First-principles data

Within r2SCAN+rVV10, monoclinic Ra4RhCl4 (C2/m, #12) is found to have a formation energy per atom of -1.95 eV/atom. triclinic KSe2Br4 (P1, #1) was studied in r2SCAN+rVV10, where its formation energy per atom equals -0.61 eV/atom. tetragonal SrMg2Cd4 (I4/mmm, #139) was studied in r2SCAN meta-GGA, where its formation energy per atom equals -0.26 eV/atom. orthorhombic UZrS3 (Pnma, #62) was studied in r2SCAN meta-GGA, where its formation energy per atom equals -1.85 eV/atom. Within r2SCAN meta-GGA, LuCuSeS (P3m1) is found to have a formation energy per atom of -1.46 eV/atom. Within r2SCAN meta-GGA, L12 Pd3Au is found to have a formation energy per atom of -0.06 eV/atom. monoclinic RbNaTl2Br4 (P2/m, #10) was studied in r2SCAN+rVV10, where its formation energy per atom equals -1.37 eV/atom. Within r2SCAN meta-GGA, monoclinic CuAuZn4 (C2/m, #12) is found to have a formation energy per atom of -0.11 eV/atom. monoclinic ZnTiAs2O6 (Cm, #8) was studied in r2SCAN meta-GGA, where its formation energy per atom equals -1.91 eV/atom. Hf6Fe5Cu (Immm) was studied in r2SCAN meta-GGA, where its formation energy per atom equals -0.12 eV/atom. Within r2SCAN meta-GGA, hanawaltite (Hg7O3Cl2) is found to have a formation energy per atom of -0.46 eV/atom. YPu2F8 (C2/m) was studied in r2SCAN+U, where its formation energy per atom equals -4.08 eV/atom. Within r2SCAN+U, Li4Cr2(HPO4)3(PO4) (P1) is found to have a formation energy per atom of -2.29 eV/atom. Within r2SCAN+rVV10, C17H15BrN2O2 (P-1) is found to have a formation energy per atom of -0.10 eV/atom. Within r2SCAN meta-GGA, tetragonal ZrCo2Pt (P4/mmm, #123) is found to have a formation energy per atom of -0.45 eV/atom. rhombohedral Nb3Mo3AlSn (R3, #146) was studied in r2SCAN meta-GGA, where its formation energy per atom equals -0.21 eV/atom.